DFT results

* amorphous gallium-zinc oxide (2:1 Ga:Zn), O atom (bonded to 2 Ga and 2 Zn; 2.95 Å from the defect) at an O vacancy holding one H (charge -1; as H on metal; the missing O was bonded to 3 Ga; nearest metals Ga at 1.2 Å, Ga at 1.8 Å, Ga at 2.8 Å, Ga at 2.9 Å and Zn at 3.5 Å): r²SCAN (remark: such values missed their lab check; a learned potential made the glass; metals trap two of the electrons) quadrupole coupling C_Q of ¹⁷O 1.69 MHz, field-gradient asymmetry η 0.73
* amorphous indium-gallium oxide (2:1 In:Ga), O atom (bonded to 1 In and 3 Ga; to 3 Ga without the defect; 2.79 Å from the defect) at an O vacancy holding one H (charge -1; as H on metal; the missing O was bonded to 2 In and 2 Ga; nearest metals In at 1.9 Å, Ga at 1.9 Å, Ga at 2.1 Å, In at 2.6 Å and Ga at 3.5 Å): HSE06 on r²SCAN geometries (remark: such values missed their lab check; a learned potential made the glass; metals trap two of the electrons, and in HSE06 such forms are almost never as stable as charge +1) quadrupole coupling C_Q of ¹⁷O 2.71 MHz
* amorphous indium-zinc oxide (5:1 In:Zn), O atom (bonded to 4 In; 2.88 Å from the defect) at interstitial H (charge -1; as H on metal; nearest metals In at 1.7 Å, In at 1.8 Å, In at 2.7 Å, Zn at 3.4 Å and Zn at 3.6 Å): r²SCAN (remark: such values missed their lab check; a learned potential made the glass; usually not the lowest form at this charge) quadrupole coupling C_Q of ¹⁷O 1.93 MHz, field-gradient asymmetry η 0.23
* amorphous indium-gallium oxide (3:1 In:Ga), O atom (bonded to 2 In and 2 Ga at 1.83 to 2.37 Å), sample 5, generated by quenching, no defect introduced: HSE06 on r²SCAN geometries (remark: such values missed their lab check; a learned potential made the glass; the sign means little, as η is near 1) quadrupole coupling C_Q of ¹⁷O -3.02 MHz
* non-crystalline In–Ga–Zn oxide with [In]:[Ga]:[Zn] = 10:1:1, O atom (bonded to 3 In and 1 Zn; 3.50 Å from the defect) at interstitial H (charge -1; as a hydroxyl; nearest metals Ga at 2.5 Å, In at 2.7 Å, In at 2.9 Å, In at 2.9 Å and In at 2.9 Å): LAK on r²SCAN geometries (remark: such values missed their lab check; a learned potential made the glass; metals trap two of the electrons, and in HSE06 such forms are almost never as stable as charge +1) quadrupole coupling C_Q of ¹⁷O 1.86 MHz
* glassy In₂O₃, O atom (bonded to 5 In; 2.58 Å from the defect) at an O vacancy holding two H (charge 0; as two H on metals; the missing O was bonded to 3 In; nearest metals In at 2.2 Å, In at 2.3 Å, In at 2.4 Å, In at 3.2 Å and In at 3.2 Å): HSE06 on r²SCAN geometries (remark: such values missed their lab check; a learned potential made the glass) quadrupole coupling C_Q of ¹⁷O 0.99 MHz
* non-crystalline In–Ga–Zn oxide with [In]:[Ga]:[Zn] = 3:2:1, O atom (bonded to 3 Ga and 1 Zn at 1.89 to 2.35 Å), sample 4, generated by quenching, no defect introduced: HSE06 on r²SCAN geometries (remark: such values missed their lab check; a learned potential made the glass) quadrupole coupling C_Q of ¹⁷O 4.43 MHz
* amorphous indium-gallium oxide (1:1 In:Ga), O atom (bonded to 2 In and 2 Ga; 2.69 Å from the defect) at an O vacancy holding one H (charge -1; as H on metal; the missing O was bonded to 1 In and 3 Ga; nearest metals In at 1.5 Å, Ga at 1.7 Å, Ga at 2.1 Å, Ga at 2.7 Å and Ga at 3.0 Å): LAK on r²SCAN geometries (remark: such values missed their lab check; a learned potential made the glass; metals trap two of the electrons, and in HSE06 such forms are almost never as stable as charge +1; includes a lasting rearrangement of the glass) quadrupole coupling C_Q of ¹⁷O -2.98 MHz
* amorphous Ga-Zn oxide (Ga:Zn = 5:1), O atom (bonded to 3 Ga; to 4 Ga without the defect; 3.06 Å from the defect) at interstitial H (charge -1; as a hydroxyl; nearest metals Ga at 2.3 Å, Ga at 2.5 Å, Ga at 2.6 Å, Zn at 2.7 Å and Ga at 2.9 Å): LAK on r²SCAN geometries (remark: such values missed their lab check; a learned potential made the glass; metals trap two of the electrons) quadrupole coupling C_Q of ¹⁷O -5.00 MHz
* amorphous indium-gallium oxide (1:5 In:Ga), O atom (bonded to 1 In and 2 Ga; 3.02 Å from the defect) at interstitial H (charge -1; as H on metal; nearest metals Ga at 1.5 Å, Ga at 2.7 Å, Ga at 2.8 Å, Ga at 2.9 Å and Ga at 3.1 Å): r²SCAN (remark: such values missed their lab check; a learned potential made the glass; usually not the lowest form at this charge) quadrupole coupling C_Q of ¹⁷O 6.14 MHz, field-gradient asymmetry η 0.40
* non-crystalline In–Ga–Zn oxide with [In]:[Ga]:[Zn] = 1:4:1, O atom (neighbours Ga at 1.85 Å (which has 4 O), Ga at 1.88 Å (4 O), Ga at 1.89 Å (4 O); 2.5 Å from the defect) at an O vacancy holding one H (charge +1; as H on metal; the missing O was bonded to 3 Ga; nearest metals Ga at 1.8 Å, Ga at 2.0 Å, Ga at 2.5 Å, Ga at 3.4 Å and In at 3.6 Å): HSE06 on r²SCAN geometries (remark: such values missed their lab check; a learned potential made the glass) quadrupole coupling C_Q of ¹⁷O 5.47 MHz, field-gradient asymmetry η 0.27
* amorphous In-Ga oxide (In:Ga = 1:2), O atom (bonded to 3 In and 1 Ga; 3.14 Å from the defect) at an O vacancy holding two H (charge +2; as one H on metal and a hydroxyl; the missing O was bonded to 2 Ga; nearest metals Ga at 1.8 Å, Ga at 2.0 Å, Ga at 2.7 Å, In at 3.3 Å and In at 3.5 Å): r²SCAN (remark: such values missed their lab check; a learned potential made the glass) quadrupole coupling C_Q of ¹⁷O 1.39 MHz, field-gradient asymmetry η 0.88